Calculated properties

Compound & Space group & System & Method & Remark & Result \\
\hline
monoclinic Ga$_2$O$_3$ & - & $\mathrm{Mn_{Ga}}$ defect, charge 0, spin 2, on the Ga site with 6 O at a mean 2.00 Å, about C1 symmetry, nucleus: Mn with 6 O at 1.92 to 2.21 Å, part of the defect and with the most spin & DD-PBE0 on HSE06 geometries & not checked against measurements & manganese-55 quadrupolar coupling constant -61.0 MHz \\
β-Si$_3$N$_4$ & No. 176 & $\mathrm{Mn_{Si}}$ defect, charge 0, spin 3/2, about Cs symmetry, nucleus: Mn with 4 N at 1.80 to 1.85 Å, part of the defect and with the most spin & DFT-HSE06 & not checked against measurements & manganese-55 quadrupolar coupling constant -85.4 MHz; asymmetry parameter η 0.72 \\
monoclinic InGaZnO$_4$ & No. 10 & $\mathrm{Mn_{Ga}}$ defect, Ga and Zn ordered in rows, charge +2, spin 1, about Cs symmetry, nucleus: Mn with 5 O at 1.67 to 2.09 Å, part of the defect and with the most spin & r2SCAN on HSE06 geometries & not checked against measurements & manganese-55 quadrupolar coupling constant -42.0 MHz \\